Computed values

Q: What does GGA-PBEsol give for Cd2O6SnTi [R3, No. 146] (biaxially strained by +1% in the (0001) plane)?
A: The average electron effective mass is 0.32 m_0.

Q: What does mBJ give for Na2Zn2O3 [P21/c] (-1.2% biaxial strain in the (100) plane)?
A: The average electron effective mass is 0.43 m_0.

Task: estimate the GGA-PBE result for BaO6PbTi2 [Pmm2, No. 25] (biaxially strained by -1.6% in the (010) plane) (remark: doubtful: it relaxed to a cell whose proportions differ from the given one's by over 8%).
Answer: average electron effective mass 0.81 m_0

Task: estimate the GGA-PBEsol result for ordered Ge0.5Si0.5O2 [P21, No. 4] (+3% strain along the [100] axis, no transverse cell relaxation).
Answer: average electron effective mass 0.57 m_0